Computed values

| Crystal | Space group | Method | Result |
|---|---|---|---|
| Y₂IrAgAl₄ | Amm2 | DFT (r2SCAN) | mean Bader charge on yttrium atoms 1.64 e; mean Bader charge on iridium atoms -4.29 e; mean Bader charge on silver atoms -2.60 e; mean Bader charge on aluminum atoms 0.90 e |
| HgPuBr₆ | C2/m | r2SCAN+rVV10 | mean Bader charge on mercury atoms 0.78 e; mean Bader charge on plutonium atoms 2.06 e; mean Bader charge on bromine atoms -0.47 e |
| TiRhPdGa | I4̄m2 | DFT (r2SCAN) | mean Bader charge on titanium atoms 1.49 e; mean Bader charge on rhodium atoms -0.93 e; mean Bader charge on palladium atoms -0.79 e; mean Bader charge on gallium atoms 0.23 e |
| Co₄RhIr | F4̄3m | DFT (r2SCAN) | mean Bader charge on cobalt atoms 0.22 e; mean Bader charge on rhodium atoms -0.24 e; mean Bader charge on iridium atoms -0.62 e |
| La4RhIn3 | P4/mmm | DFT (r2SCAN) | mean Bader charge on lanthanum atoms 1.19 e; mean Bader charge on rhodium atoms -1.54 e; mean Bader charge on indium atoms -1.08 e |
| Ba₃Rh₇Zn₂ | R3̄m | DFT (r2SCAN) | mean Bader charge on barium atoms 1.14 e; mean Bader charge on rhodium atoms -0.56 e; mean Bader charge on zinc atoms 0.26 e |
| La₄IrZn₃ | P4/mmm | DFT (r2SCAN) | mean Bader charge on lanthanum atoms 1.23 e; mean Bader charge on iridium atoms -1.75 e; mean Bader charge on zinc atoms -1.06 e |
| C₁₆H₁₈CuO₁₀ | P1̄ | r2SCAN+rVV10 | mean Bader charge on copper atoms 1.24 e; mean Bader charge on hydrogen atoms 0.34 e; mean Bader charge on carbon atoms 0.31 e; mean Bader charge on oxygen atoms -1.24 e |
| ScTiCu₄ | P4/mmm | DFT (r2SCAN) | mean Bader charge on scandium atoms 1.51 e; mean Bader charge on titanium atoms 1.35 e; mean Bader charge on copper atoms -0.71 e |
| CaNiGe | P4/nmm | DFT (r2SCAN) | mean Bader charge on calcium atoms 1.33 e; mean Bader charge on nickel atoms -0.37 e; mean Bader charge on germanium atoms -0.96 e |
| Sr₂Rh₄AuSb₃ | P4̄m2 | DFT (r2SCAN) | mean Bader charge on strontium atoms 1.43 e; mean Bader charge on rhodium atoms -0.64 e; mean Bader charge on gold atoms -0.53 e; mean Bader charge on antimony atoms 0.07 e |
| chalcopyrite silver gallium sulfide | - | DFT (r2SCAN) | mean Bader charge on silver atoms 0.44 e; mean Bader charge on gallium atoms 1.33 e; mean Bader charge on sulfur atoms -0.89 e |
| Li15Ta16O48 | R3 | DFT (r2SCAN) | mean Bader charge on lithium atoms 0.91 e; mean Bader charge on tantalum atoms 3.05 e; mean Bader charge on oxygen atoms -1.30 e |
| CaPdGa₂Al | Imm2 | DFT (r2SCAN) | mean Bader charge on calcium atoms 1.41 e; mean Bader charge on palladium atoms -1.73 e; mean Bader charge on gallium atoms -0.52 e; mean Bader charge on aluminum atoms 1.35 e |
| Bi₃SbAs₄ | Pm3̄m | r2SCAN+rVV10 | mean Bader charge on bismuth atoms 0.70 e; mean Bader charge on antimony atoms 0.47 e; mean Bader charge on arsenic atoms -0.64 e |
| TlCr₂Br₆ | P3̄1m | r2SCAN+U+rVV10 | mean Bader charge on thallium atoms 0.72 e; mean Bader charge on chromium atoms 1.40 e; mean Bader charge on bromine atoms -0.59 e |
| Bi₅Nb₂O₁₂ | C2/m | DFT (r2SCAN) | mean Bader charge on bismuth atoms 1.99 e; mean Bader charge on niobium atoms 2.62 e; mean Bader charge on oxygen atoms -1.26 e |
| CaMn₃Br₈ | R3̄m | r2SCAN+U+rVV10 | mean Bader charge on calcium atoms 1.54 e; mean Bader charge on manganese atoms 1.35 e; mean Bader charge on bromine atoms -0.70 e |
| Ba₃InSb₃ | Cmce | r2SCAN+rVV10 | mean Bader charge on barium atoms 1.33 e; mean Bader charge on indium atoms 0.27 e; mean Bader charge on antimony atoms -1.42 e |
| Cs3Sr2Cl7 | I4/mmm | r2SCAN+rVV10 | mean Bader charge on cesium atoms 0.89 e; mean Bader charge on strontium atoms 1.60 e; mean Bader charge on chlorine atoms -0.84 e |
| Na₃Pd₅F₁₂ | C2/m | DFT (r2SCAN) | mean Bader charge on sodium atoms 0.91 e; mean Bader charge on palladium atoms 1.10 e; mean Bader charge on fluorine atoms -0.68 e |
| LaZr₂Cu | P4mm | DFT (r2SCAN) | mean Bader charge on lanthanum atoms 0.67 e; mean Bader charge on zirconium atoms 0.34 e; mean Bader charge on copper atoms -1.24 e |
| Ca₃Cu₃(PO₄)₄ | P2₁/c | r2SCAN+U | mean Bader charge on calcium atoms 1.68 e; mean Bader charge on copper atoms 1.30 e; mean Bader charge on phosphorus atoms 3.87 e; mean Bader charge on oxygen atoms -1.53 e |
| Ni(AsF6)2 | P-1 | r2SCAN+U+rVV10 | mean Bader charge on nickel atoms 1.57 e; mean Bader charge on arsenic atoms 3.26 e; mean Bader charge on fluorine atoms -0.67 e |